First-principles data

At the r²SCAN on HSE06 geometries level, an Ir interstitial defect in zinc-blende gallium arsenide [F-43m, #216] (charge +2, spin 1/2, about Cs symmetry, nucleus: As with 4 Ga at 2.45 to 2.46 Å, 6.16 Å from the atom with the most spin, mean of 2 alike) (remark: the isotropic part lacks core polarization; in a test radical the isotropic part was over 25% off the all-electron value) shows an A_iso(⁷⁵As) of 43.0 MHz and an axial hyperfine interaction parameter b for ⁷⁵As (where A∥ = a + 2b) of 6.36 MHz.